When stannite silver zinc tin sulfide (+1.5% biaxial strain in the (001) plane, other dimensions held) is calculated with BEEF-vdW (remark: without LO-TO splitting), the highest-frequency Γ mode without LO–TO splitting is 301 cm-1.
We ran GGA-PBEsol on Hg4 S1 Se1 Te2 (space group I-42m) (remark: without LO-TO splitting) and found that its highest-frequency Γ mode without LO–TO splitting is 234 cm-1.
We ran HSE on F2 O2 Rb1 (space group C2/m) (remark: without LO-TO splitting) and found that its highest-frequency Γ mode without LO–TO splitting is 1783 cm-1.
We ran MACE-MPA-0 (machine-learned potential) on ruthenium sesquisilicide (space group I4/mmm) (on the lattice of Ru2Al3) (remark: without LO-TO splitting) and found that its highest-frequency Γ mode without LO–TO splitting is 333 cm-1.
We ran GGA-PBEsol on Co1 F6 W1 (space group R-3) (remark: without LO-TO splitting) and found that its highest-frequency Γ mode without LO–TO splitting is 578 cm-1.
We ran GGA-PBEsol on Al1 Ta5 (space group Cmmm) (remark: without LO-TO splitting) and found that its highest-frequency Γ mode without LO–TO splitting is 297 cm-1.
When ScAlN2 (space group R3m) (+3% biaxial strain in the (0001) plane) is calculated with BEEF-vdW (remark: without LO-TO splitting), the highest-frequency Γ mode without LO–TO splitting is 657 cm-1.
When Al1 N4 Sc2 Y1 (space group R-3m) (at 9 GPa) is calculated with GGA-PBEsol (remark: without LO-TO splitting), the highest-frequency Γ mode without LO–TO splitting is 692 cm-1.